BAs (F-43m) with S on 6.25% of the As sites (2.3×10²¹ cm⁻³), periodic array of neutral dopants, at the undoped r2SCAN lattice, no spin-orbit coupling by LAK on r2SCAN geometries (remark: not checked against measurements; the Fermi level is uncertain) => Fermi energy EF above the conduction-band minimum (CBM) 0.408 eV
cubic In2O3 (space group Ia-3) in which Br replaces 1.04% of the O atoms (4.8×10²⁰ cm⁻³), periodic array of neutral dopants, at the undoped r2SCAN lattice, no spin-orbit coupling by TASK on r2SCAN geometries (remark: not checked against measurements) => height of the Fermi level above the conduction band bottom in the undoped crystal with the same free-electron density and a uniform neutralising background 0.761 eV
MgZnO2 in space group Pmc2₁ with 3.12% Mo substitution on the Zn sublattice, 6.6×10²⁰ cm⁻³, ordered alloy, periodic array of neutral dopants, at the undoped r2SCAN lattice, site symmetry 1, no spin-orbit coupling by r2SCAN (remark: not checked against measurements; another form is close in energy, and other methods may prefer it) => height of the Fermi level above the conduction band bottom in the undoped crystal with the same free-electron density and a uniform neutralising background 0.754 eV
Sb-doped rutile GeO2 (P42/mnm) with 2.08% of the Ge sites substituted (7.5×10²⁰ cm⁻³), periodic array of neutral dopants, at the undoped r2SCAN lattice, no spin-orbit coupling by r2SCAN (remark: not checked against measurements) => height of the Fermi level above the conduction band bottom in the undoped crystal with the same free-electron density and a uniform neutralising background 0.897 eV
Si-doped Zn2SnO4 (P4122), 6.25% Si_Zn, 1.5×10²¹ cm⁻³, periodic array of neutral dopants, site beside 4 O, at the undoped r2SCAN lattice, site symmetry 2, no spin-orbit coupling by r2SCAN (remark: not checked against measurements; another form is close in energy, and other methods may prefer it) => EF − EC (rigid-band approximation, undoped host at the same electron concentration) 1.912 eV, rigid-band density of states at the Fermi level of the undoped host at the same electron concentration 3.6e+21 per eV per cm³
α-Ga2O3 in space group R-3c with Nb on 1.56% of its Ga sites, N(Nb) = 6.5×10²⁰ cm⁻³, periodic array of neutral dopants, at the undoped r2SCAN lattice, no spin-orbit coupling by r2SCAN (remark: not checked against measurements; dopant states pin the Fermi level, so the carrier count is an estimate) => EF − EC (rigid-band approximation, undoped host at the same electron concentration) 0.374 eV, rigid-band density of states at the Fermi level of the undoped host at the same electron concentration 6.5e+20 per eV per cm³
F-43m AlAs host with sulfur incorporated at 3.12% of the arsenic lattice positions (6.8×10²⁰ cm⁻³), periodic array of neutral dopants, at the undoped r2SCAN lattice, no spin-orbit coupling by LAK on r2SCAN geometries (remark: not checked against measurements) => EF − EC (rigid-band approximation, undoped host at the same electron concentration) 0.301 eV, rigid-band density of states at the Fermi level of the undoped host at the same electron concentration 3.9e+21 per eV per cm³
crystalline Si3Ge (P-4m2) with 1.9×10²⁰ cm⁻³ of Sb impurities at 0.521% Si-site occupancy, ordered alloy, periodic array of neutral dopants, site beside 2 Si and 2 Ge, at the undoped r2SCAN lattice, site symmetry mm2, no spin-orbit coupling by r2SCAN (remark: not checked against measurements; another form is close in energy, and other methods may prefer it) => EF − EC (rigid-band approximation, undoped host at the same electron concentration) 0.226 eV, rigid-band density of states at the Fermi level of the undoped host at the same electron concentration 2.1e+21 per eV per cm³
ZnO (space group P63mc) with 1.39% I occupancy of the O sites (5.9×10²⁰ I atoms per cm³), periodic array of neutral dopants, at the undoped r2SCAN lattice, no spin-orbit coupling by r2SCAN (remark: not checked against measurements) => height of the Fermi level above the conduction band bottom in the undoped crystal with the same free-electron density and a uniform neutralising background 0.872 eV
γ-polytype InSe (R3m) where Br occupies 3.12% of the Se sites, dopant density 5.3 × 10²⁰ cm⁻³, bulk layered crystal, periodic array of neutral dopants, site beside 3 In (in its layer's upper half, along z), at the undoped r2SCAN+rVV10 lattice, site symmetry 3m, no spin-orbit coupling by TASK on r2SCAN+rVV10 geometries (remark: not checked against measurements; another form is close in energy, and other methods may prefer it; the sampled k-points may miss some valleys) => height of the Fermi level above the conduction band bottom in the undoped crystal with the same free-electron density and a uniform neutralising background 0.687 eV
ZnTe (F-43m) with Cl on 6.25% of the Te sites (1.1×10²¹ cm⁻³), periodic array of neutral dopants, at the undoped r2SCAN+rVV10 lattice, no spin-orbit coupling by TASK on r2SCAN geometries (remark: not checked against measurements; the sampled k-points may miss some valleys) => height of the Fermi level above the conduction band bottom in the undoped crystal with the same free-electron density and a uniform neutralising background 0.592 eV
MgZnO2 (Pmc21) with Ce on 6.25% of the Mg sites (1.3×10²¹ cm⁻³), ordered alloy, periodic array of neutral dopants, at the undoped r2SCAN lattice, no spin-orbit coupling by LAK on r2SCAN geometries (remark: not checked against measurements) => height of the Fermi level above the conduction band bottom in the undoped crystal with the same free-electron density and a uniform neutralising background 1.086 eV